DFT results

At the binary-encounter-Bethe (BEB) theory on Hartree-Fock orbitals with an ωB97M-V threshold level, gaseous GeF4(OMe2) (name: (dimethyl ether)tetrafluorogermanium) (remark: not checked against measurements) shows a total electron ionization cross section at 100 eV of 12.4 Å², a total electron ionization cross section at 200 eV of 11.0 Å², a total electron ionization cross section at 500 eV of 7.10 Å² and a total electron ionization cross section at 1000 eV of 4.47 Å².

At the binary-encounter-Bethe (BEB) theory on Hartree-Fock orbitals with an ωB97M-V threshold level, gaseous MoO2Cl2(OH2) (name: aquadichlorodioxomolybdenum) (remark: not checked against measurements; Hartree-Fock's electronic state may differ from DFT's) shows a total electron ionization cross section at 100 eV of 13.7 Å², a total electron ionization cross section at 200 eV of 11.4 Å², a total electron ionization cross section at 500 eV of 6.99 Å² and a total electron ionization cross section at 1000 eV of 4.31 Å².

At the binary-encounter-Bethe (BEB) theory on Hartree-Fock orbitals with an ωB97M-V threshold level, gaseous nPrOH (name: 1-propanol) (remark: not checked against measurements) shows a total electron ionization cross section at 100 eV of 9.70 Å², a total electron ionization cross section at 200 eV of 7.89 Å², a total electron ionization cross section at 500 eV of 4.71 Å² and a total electron ionization cross section at 1000 eV of 2.87 Å².

According to binary-encounter-Bethe (BEB) theory on Hartree-Fock orbitals with an ωB97M-V threshold, gaseous SnCl(OH)3 (name: chlorotrihydroxotin) (remark: not checked against measurements) has a total electron ionization cross section at 100 eV of 10.9 Å², a total electron ionization cross section at 200 eV of 9.05 Å², a total electron ionization cross section at 500 eV of 5.48 Å² and a total electron ionization cross section at 1000 eV of 3.37 Å².

At the binary-encounter-Bethe (BEB) theory on Hartree-Fock orbitals with an ωB97M-V threshold level, gaseous ZrCl(OMe)3 (name: chlorotrimethoxozirconium) (remark: not checked against measurements; Hartree-Fock's electronic state may differ from DFT's) shows a total electron ionization cross section at 100 eV of 19.5 Å², a total electron ionization cross section at 200 eV of 16.0 Å², a total electron ionization cross section at 500 eV of 9.62 Å² and a total electron ionization cross section at 1000 eV of 5.89 Å².

According to binary-encounter-Bethe (BEB) theory on Hartree-Fock orbitals with an ωB97M-V threshold, gaseous SbCl5 (name: antimony pentachloride) (remark: not checked against measurements) has a total electron ionization cross section at 100 eV of 17.4 Å², a total electron ionization cross section at 200 eV of 13.5 Å², a total electron ionization cross section at 500 eV of 7.71 Å² and a total electron ionization cross section at 1000 eV of 4.62 Å².

According to binary-encounter-Bethe (BEB) theory on Hartree-Fock orbitals with an ωB97M-V threshold, gaseous TaF5(PH3) (name: pentafluoro(phosphine)tantalum) (remark: not checked against measurements; Hartree-Fock's electronic state may differ from DFT's) has a total electron ionization cross section at 100 eV of 11.5 Å², a total electron ionization cross section at 200 eV of 10.3 Å², a total electron ionization cross section at 500 eV of 6.72 Å² and a total electron ionization cross section at 1000 eV of 4.26 Å².

According to binary-encounter-Bethe (BEB) theory on Hartree-Fock orbitals with an ωB97M-V threshold, gaseous B(SiH3)Cl2 (name: dichloro(silyl)borane) (remark: not checked against measurements) has a total electron ionization cross section at 100 eV of 11.3 Å², a total electron ionization cross section at 200 eV of 8.65 Å², a total electron ionization cross section at 500 eV of 4.91 Å² and a total electron ionization cross section at 1000 eV of 2.93 Å².